First-principles data

Compound, System, Method, Remark, Fermi contact hyperfine constant of ⁷⁵As [MHz], "b(⁷⁵As) (anisotropic hf term, A∥ = a + 2b) [MHz]"
GaAs, "defect pair of a vacancy on the gallium sublattice and boron incorporated on the gallium sublattice, charge -2, spin 1/2, about Cs symmetry, nucleus: As with 1 B at 2.16 Å and 3 Ga at 2.49 Å, 3.48 Å from the atom with the most spin", r2SCAN on HSE06 geometries, the isotropic part lacks core polarization; in a test radical the isotropic part was over 25% off the all-electron value, 68.8, 14.9